At the r2SCAN+rVV10 with HSE06 band edges level, PtTeS on MoS2 (remark: this method failed a lab check: barrier for holes) shows a barrier height for holes going from the bottom layer to the top layer of 0.202 eV.

At the r2SCAN+rVV10 with HSE06 band edges level, a Bi2Te2Se/HfSeS heterobilayer (remark: this method failed a lab check: barrier for holes) shows a barrier height for holes going from the bottom layer to the top layer of -0.497 eV.

At the r2SCAN+rVV10 with HSE06 band edges level, a molybdenum diselenide/bismuth telluride heterobilayer (remark: this method failed a lab check: barrier for holes) shows a barrier height for holes going from the bottom layer to the top layer of 0.049 eV.

At the r2SCAN+rVV10 with HSE06 band edges level, a bismuth tellurobromide/In2Se3-tet heterobilayer (remark: unreliable, as it has next to no gap; this method failed a lab check: barrier for holes) shows a barrier height for holes going from the bottom layer to the top layer of 1.408 eV.

According to r2SCAN+rVV10 with HSE06 band edges, a bismuth tellurobromide/tin diselenide heterobilayer (remark: this method failed a lab check: barrier for holes) has a barrier height for holes going from the bottom layer to the top layer of 0.407 eV.

At the r2SCAN+rVV10 with HSE06 band edges level, a bismuth tellurochloride/tungsten ditelluride heterobilayer (remark: unreliable, as it has next to no gap; this method failed a lab check: barrier for holes) shows a barrier height for holes going from the bottom layer to the top layer of 2.382 eV.

At the r2SCAN+rVV10 with HSE06 band edges level, a bismuth tellurobromide/antimony telluride heterobilayer (remark: unreliable, as it has next to no gap; this method failed a lab check: barrier for holes) shows a barrier height for holes going from the bottom layer to the top layer of 1.637 eV.

At the r2SCAN+rVV10 with HSE06 band edges level, a BiClTe/gallium selenide heterobilayer (remark: this method failed a lab check: barrier for holes) shows a barrier height for holes going from the bottom layer to the top layer of -0.469 eV.

At the r2SCAN+rVV10 with HSE06 band edges level, GaS on BiTeBr (remark: this method failed a lab check: barrier for holes) shows a barrier height for holes going from the bottom layer to the top layer of -0.092 eV.

According to r2SCAN+rVV10 with HSE06 band edges, a bismuth selenide/MoSi2N4 heterobilayer (remark: this method failed a lab check: barrier for holes) has a barrier height for holes going from the bottom layer to the top layer of 0.305 eV.

At the r2SCAN+rVV10 with HSE06 band edges level, SnSe on BiTeI (remark: unreliable, as it has next to no gap; this method failed a lab check: barrier for holes) shows a barrier height for holes going from the bottom layer to the top layer of -1.550 eV.

According to r2SCAN+rVV10 with HSE06 band edges, GeBi2Te4 on HfSe2 (remark: this method failed a lab check: barrier for holes) has a barrier height for holes going from the bottom layer to the top layer of -0.498 eV.

According to r2SCAN+rVV10 with HSE06 band edges, WSeTe on BiTeI (remark: unreliable, as it has next to no gap; this method failed a lab check: barrier for holes) has a barrier height for holes going from the bottom layer to the top layer of -1.576 eV.

At the r2SCAN+rVV10 with HSE06 band edges level, a bismuth oxyiodide/In2Se3-oct heterobilayer (remark: this method failed a lab check: barrier for holes) shows a barrier height for holes going from the bottom layer to the top layer of -0.077 eV.

At the r2SCAN+rVV10 with HSE06 band edges level, a PbBi2Te4/molybdenum ditelluride heterobilayer (remark: unreliable, as it has next to no gap; this method failed a lab check: barrier for holes) shows a barrier height for holes going from the bottom layer to the top layer of 0.361 eV.

At the r2SCAN+rVV10 with HSE06 band edges level, a gallium germanium telluride/germanium selenide heterobilayer (remark: this method failed a lab check: barrier for holes) shows a barrier height for holes going from the bottom layer to the top layer of 0.377 eV.